{"formula": "Pt2Ga2Te5", "sg": "No. 164", "xc": "r2SCAN+rVV10", "volume [Å3/atom]": 26.5}
{"formula": "GeTaO4", "sg": "No. 59", "xc": "r²SCAN", "D_calc [g/cm3]": 6.65, "energy relative to competing phases [meV per atom]": 46, "cohesive energy of the solid [eV atom⁻¹]": 6.30}
{"formula": "Y2TiO7", "sg": "No. 12", "xc": "r2SCAN+rVV10", "calculated minimum direct energy gap [eV]": 1.23}
{"formula": "CaMnBi2", "sg": "No. 129", "xc": "r²SCAN", "magnetization M [μ_B/atom]": 0.00}
{"formula": "BiAlO3", "sg": "No. 8", "xc": "r2SCAN+rVV10", "magnetization M [μ_B/atom]": 0.00}
{"formula": "MgSn5N4", "sg": "No. 156", "xc": "r2SCAN+rVV10", "D_calc [g/cm3]": 6.08, "energy relative to competing phases [meV per atom]": 63, "cohesive energy of the solid [eV atom⁻¹]": 4.00, "electronic density of states at the Fermi level N(E_F) [per eV per atom]": 0.18}
{"formula": "ScHfSi", "sg": "No. 38", "xc": "r²SCAN", "remark": "the magnetic order is undecided", "highest magnetic moment on any atom [μ_B]": 0.14, "magnetization [T]": 0.06, "abs((N_↑ − N_↓)/(N_↑ + N_↓)) at E_F [%]": 12, "FM stabilisation energy against the most favourable competing order [meV per magnetic atom]": 1}
{"formula": "Fe4NiRh", "sg": "P4/mmm", "case": "double counting: fixed, bands: r2scan, kelvin: 600", "xc": "r2SCAN+DMFT at 600 K with a fixed double counting", "magnetic-ion character at the poorer band edge in DMFT, set to 0 if gapless or if a wide band determines the gap [%]": 0.00, "average long-lived magnetic moment of the Fe atoms from DMFT [μ_B]": 2.23}